Computed values

gaseous Ir(SiH3)(CO), name: carbonyl(silyl)iridium by PBE0-D3(BJ)//ωB97X-D3(BJ) (remark: not checked against measurements; includes a large, rough spin-orbit shift) → adiabatic electron affinity 2.04 eV
the gas-phase reaction GeH → Ge + H by CCSD(T)//PBE0-D3(BJ) → bond dissociation enthalpy, ΔH_298 268.4 kJ/mol
O vacancy decorated with 2 F atoms near the amorphous Al2O3/amorphous InGaZnO4 interface, a-Al2O3 side of interface 2, d = 1.4 Å by hybrid DFT (HSE06) (remark: one site in one model; a nearby site is lower; a lower state of another sort isn't counted; a lower structure may be missing; not checked against measurements) → passivation energy gain relative to 2 free F atoms (positive = bound), for the Fermi level at E_V in a-InGaZnO4 4.22 eV, E_bind(2 F) referenced to free atoms, positive for binding, at E_F = midgap of a-InGaZnO4 6.84 eV, total binding energy with respect to 2 isolated F atoms (positive = stable), Fermi level at the a-InGaZnO4 conduction band edge 9.46 eV
gallium nitride (GaN) (space group #186), substitutional S on the N site at a pure-edge threading dislocation (b = a), Burgers vector 1/3⟨11-20⟩, line along [0001], glide plane (1-100), core structure: 5/7 ring, one defect per 10.4 Å of line by DFT (r2SCAN) → d_min(S–X) in bulk, X = any neighboring atom, charge state +1 2.26 angstrom, Löwdin atomic charge on S in the bulk (q = +1) -0.09 e
Pb-site Sr dopant at a head-to-tail 90° domain wall on the (101) plane of tetragonal PbTiO3, defect of charge 0 located at (0, 0, 0) in the paraelectric parent cell, one per 89 Å² of wall area by r2SCAN+rVV10 (remark: not checked against measurements; a lower bound) → overall energy barrier for the domain wall to pass the defect, easier direction 0.087 eV, largest overall uphill energy for the domain wall to get past the defect, harder of the two directions 0.087 eV, energy barrier for moving the defect-free domain wall over the same wall area 0.043 eV
the gas-phase silylation TiCpCl3 + SiH4 → Ti(SiH3)CpCl2 + HCl by transition-state theory with Eckart tunneling on ωB97M-V//ωB97X-D3(BJ) (remark: not checked against measurements) → common logarithm of the limiting high-pressure reaction probability per collision at 100 °C -31.2, common logarithm of the limiting high-pressure reaction probability per collision at 200 °C -25.6, common logarithm of the limiting high-pressure reaction probability per collision at 300 °C -21.9, common logarithm of the limiting high-pressure reaction probability per collision at 400 °C -19.3
wurtzite AlN with Mg on 4.17% of the cation sites and Hf on 4.17% of the cation sites, stress-free, one quasi-random Al44Mg2Hf2N48 cell, lowest unconstrained path found for polarization reversal in 48 formula units by DFT (r2SCAN) (remark: not checked against measurements) → activation barrier for ferroelectric switching 83.4 meV per formula unit
gas-phase reaction SnH2Br2 → SnHBr2 + H by ωB97M(2)//PBE0-D3(BJ) → bond dissociation enthalpy, ΔH_298 299.2 kJ/mol
ruthenium (Ru) (space group #194), diffusion of interstitial hydrogen by RPBE on rescaled r2SCAN geometries (remark: the same calculation in r2SCAN missed its lab check on activation energies) → migration barrier for 3D diffusion without ZPE correction 0.63 eV, migration energy E_m for three-dimensional diffusion including r2SCAN ZPE 0.68 eV
tetragonal (P42/nmc) ZrO2 co-doped with La on 12.5% and Si on 6.25% of the cation sites, with compensating vacancies on 3.12% of the O sites, unstressed, disorder represented by a single Zr26La4Si2O62 quasirandom cell by DFT (LDA) (remark: the same calculation in r2SCAN+rVV10 missed its lab check; the polar phase is strongly distorted; the tetragonal cell is distorted, and is tetragonal only on average) → energy above the polar orthorhombic phase (Pca2_1) -85.6 meV per formula unit
otherwise H-covered Si(001)-2×1 with unrebonded SB steps, reaction SiHCl3(g) → SiCl3* + H* (dissociative adsorption) at two neighbouring atoms of a step's edge (bare Si and bare Si), 4.73 nm² cell by RPBE//r2SCAN+rVV10 (remark: r2SCAN+rVV10 missed its lab check on barriers; a spin crossing wasn't calculated; its electronic state is in doubt) → activation barrier from the adsorbed state 0.62 eV, transition-state energy relative to the separated reactants 0.90 eV, reverse reaction barrier 2.06 eV, energetic span δE, max(E_j − E_i) with state j after state i 0.90 eV
the reaction CH3N* → CH3* + N* on Si-terminated NbSi2(10-12) by rev-vdW-DF2 (remark: this method missed its lab check; the surface itself rearranges) → reaction barrier measured from the adsorbed reactant 1.83 eV
phosphorus in place of an tantalum atom in amorphous TaN, sample mean, one value per site by DFT (r2SCAN) (remark: a learned potential made the glass) → Q_B(P) 0.59 e, atoms-in-molecules (AIM) volume of P 13.3 Å^3, local moment on the P atom 0.0 μB, nearest-neighbour distance from P 1.75 angstrom
interstitial H near the interface of amorphous HfO2 on amorphous InGaZnO4, 1.0 Å into the amorphous InGaZnO4 from interface 2, bonded to 1 O at charge +1, bonded to 1 Hf + 1 In at charge -1, Fermi level at the VBM of amorphous InGaZnO4, against H2 molecules by hybrid DFT (HSE06) (remark: one site in one model; not checked against measurements) → defect formation energy in charge state +1 -3.69 eV
α-PbO2-type TiO2 with 1 Be for Ti and 2 F for O in 8 formula units, lowest arrangement found, stress-free, space group P1 by r2SCAN+rVV10 (remark: not checked against measurements; the α-PbO2-type cell is partly reconstructed; the α-PbO2-type cell's phonons weren't tested) → smallest lattice constant 4.534 angstrom, intermediate unit-cell length 4.892 angstrom, length of the longest unit-cell vector 5.514 angstrom, formula-unit volume 30.56 Å^3, maximum displacement d_max from ideal sites 1.29 angstrom
Rh(cyclo[CCH2CH2CHCHCH2CH2CH])(EtCp) adsorbed on Rh(211) by rev-vdW-DF2 → q_ads (Bader) -0.04 e, ΔΦ_ads at an area of 1.78 nm² per adsorbate -1.04 eV, maximum harmonic vibrational wavenumber of the adsorbate 3146 cm^-1